First-principles data

DFT (r2SCAN) predicts that the yttrium silicide Y$_5$Si$_3$ (P6$_3$/mcm) (wavelength: 633, thickness: 10) has a chroma of 3, an integrated solar absorptance A$_{sol}$ of an optically flat surface of 52 %, a daylight transmittance at a film thickness of 10 nm of 29 %, a photon-energy span of the hyperbolic band of 0.00 eV and a polarization contrast in reflectance at 633 nm of 2 points.

G0W0 from r2SCAN gives SrGa2As2O7 (R32) a minimum direct G0W0 band gap (r2SCAN starting point) of 6.79 eV and an E$_g$,dir − E$_g$ (G0W0 on r2SCAN) of 0.09 eV.

DFT (r2SCAN) gives Al2BP3O12 (C2) an E$_f$ of -2.7 eV atom⁻¹.

linear response in PBEsol gives Zr$_4$RhCu intermetallic (I422) an electron-phonon coupling strength of 0.91.

PBEsol, for the best-conducting or the mean polarisation gives Mg$_2$In intermetallic (I4/mmm) (wavelength: 633, thickness: 10) an energy of the lowest-lying plasmon mode for the most conducting or the mean polarization of 11.05 eV.

DFT (r2SCAN) gives Li2TiO3 (Cmc21) an E$_f$ of -2.8 eV atom⁻¹. In the lab, Li2TiO3 (A) shows a formation enthalpy of -1670.7 kJ/mol (298 K).

r2SCAN with spin-orbit coupling predicts that Re₂Se₃S (P1̄, triclinic) has a VB-edge spin splitting Δ$_v$ from r2SCAN of 0.000 meV, a r2SCAN Rashba coefficient α$_R$ at the valence band maximum of 0.00 eV Å, a spin splitting at the bottom of the conduction band with the r2SCAN meta-GGA of 0.000 meV, a Rashba parameter at the conduction band minimum (r2SCAN) of 0.00 eV Å and a r2SCAN VBM valley splitting of 0.000 meV.

DFT (r2SCAN) predicts that Mn$_4$FeNi intermetallic (P4/mmm) has a total magnetic moment per atom of 0.1 μB/atom.